Computed values

Within PBEsol + dilute-defect thermodynamics, Al2Ti in Cmmm (0.2 at.% excess Al, with the a axis shorter than b) (remark: the same calculation in r2SCAN missed its lab check on diffusion in compounds; a lower path may exist) is found to have a Q_eff for a-axis diffusion via divacancies at 300 °C, E_f + E_m of 4.13 eV and an effective diffusion activation energy E_a at 300 °C, Ti self-interstitial mechanism, a direction, sum of formation and migration energies of 6.10 eV.